r2SCAN+rVV10, for its lowest face run on tetragonal CaCu2Si2 [#139] finished: surface formation energy per unit area = 1.40 J m-2, work function Φ = 3.99 eV
HSE06 with spin-orbit coupling run on calcite-type gallium borate [#167] finished: difference between the direct and fundamental band gaps (HSE06+SOC) = 0.00 eV, Eg(HSE06) − Eg(HSE06+SOC) = 0.01 eV